Simulation summary

Q: What does B2GP-PLYP-D3(BJ)//ωB97X-D3(BJ) give for dissociative electron ionisation of an isolated CrO2Br molecule into CrO2⁺, atomic bromine and 2 outgoing electrons (remark: not checked against measurements; spin-contaminated)?
A: The thermochemical threshold energy at 0 K is 12.19 eV.

Task: estimate the ωB97M-V//ωB97X-D3(BJ) result for the gas-phase dissociative electron attachment e⁻ + Ti(SiMe3)Cl3 → Ti(SiMe3)Cl2 + Cl⁻ (remark: not checked against measurements).
Answer: thermochemical threshold energy at 0 K 0.81 eV

Task: estimate the ωB97M-V//ωB97X-D3(BJ) result for the gas-phase dissociative electron attachment e⁻ + SbMe2 → SbMe + CH3⁻ (remark: not checked against measurements).
Answer: thermochemical threshold energy at 0 K 2.24 eV

Q: What does PBE0-D3(BJ)//ωB97X-D3(BJ) give for the electron-attachment-induced fragmentation of vapor-phase OsOF4 into OsF4⁻ and neutral O (remark: not checked against measurements)?
A: The thermochemical threshold energy at 0 K is 0.77 eV.

Task: estimate the r²SCAN-D4//ωB97X-D3(BJ) result for the gas-phase dissociative electron attachment e⁻ + ZrCl2(OEt) → ZrCl(OEt) + Cl⁻ (remark: not checked against measurements; a ground state's spin is unsure).
Answer: thermochemical threshold energy at 0 K 1.82 eV

Task: estimate the ωB97M-V//ωB97X-D3(BJ) result for electron-impact ion-pair formation from gas-phase GaCl2(NSi2H6) yielding GaCl2⁻ and rearranged NSi2H6⁺ (remark: not checked against measurements).
Answer: thermochemical threshold energy at 0 K 6.51 eV

Q: What does B2GP-PLYP-D3(BJ)//ωB97X-D3(BJ) give for the gas-phase dissociative ionization e⁻ + AsH2Ph → AsHPh + H⁺ + 2 e⁻ (remark: not checked against measurements)?
A: The thermochemical threshold energy at 0 K is 16.50 eV.

Task: estimate the ωB97M-V//ωB97X-D3(BJ) result for the gas-phase dissociative electron attachment e⁻ + P(vinyl) → P + C2H3⁻ (remark: not checked against measurements).
Answer: thermochemical threshold energy at 0 K 3.06 eV

Q: What does ωB97M-V//ωB97X-D3(BJ) give for the gas-phase dissociative ionization e⁻ + Si(CH2SiMe3)F3 → SiF3⁺ + CH2SiMe3 + 2 e⁻ (remark: not checked against measurements)?
A: The thermochemical threshold energy at 0 K is 13.50 eV.

Q: What does B2GP-PLYP-D3(BJ)//ωB97X-D3(BJ) give for the gas-phase dissociative ionization e⁻ + Bi(OtBu) → Bi⁺ + OtBu + 2 e⁻ (remark: not checked against measurements; an atom's spin-orbit lowering may be too small)?
A: The thermochemical threshold energy at 0 K is 9.63 eV.

Q: What does PBE0-D3(BJ)//ωB97X-D3(BJ) give for the gas-phase dissociative electron attachment e⁻ + SiH(NHtBu) → Si(NHtBu) + H⁻ (remark: not checked against measurements)?
A: The thermochemical threshold energy at 0 K is 2.47 eV.

Q: What does CCSD(T)//ωB97X-D3(BJ) give for the gas-phase dissociative electron attachment e⁻ + SiMe2Et → SiMe2⁻ + C2H5 (remark: not checked against measurements)?
A: The thermochemical threshold energy at 0 K is 2.04 eV.

Task: estimate the r²SCAN-D4//ωB97X-D3(BJ) result for the gas-phase dissociative ionization e⁻ + RuClBr2 → RuBr2⁺ + Cl + 2 e⁻ (remark: not checked against measurements; a ground state's spin is unsure).
Answer: thermochemical threshold energy at 0 K 11.92 eV

Task: estimate the B2GP-PLYP-D3(BJ)//ωB97X-D3(BJ) result for dissociative electron ionisation of an isolated MoO3 molecule into MoO2⁺, atomic oxygen and 2 outgoing electrons (remark: not checked against measurements; spin-contaminated).
Answer: thermochemical threshold energy at 0 K 14.73 eV

Task: estimate the r²SCAN-D4//ωB97X-D3(BJ) result for the gas-phase dissociative electron attachment e⁻ + Rh(NH2)(chd) → Rh(chd)⁻ + NH2 (chd: 1,3-cyclohexadiene) (remark: not checked against measurements).
Answer: thermochemical threshold energy at 0 K 3.03 eV

Q: What does ωB97M-V//ωB97X-D3(BJ) give for the gas-phase electron-impact dissociative ionization ZrCl3(NSi2H6) + e⁻ → Cl⁺ + ZrCl2(NSi2H6) + 2e⁻ (remark: not checked against measurements)?
A: The thermochemical threshold energy at 0 K is 17.96 eV.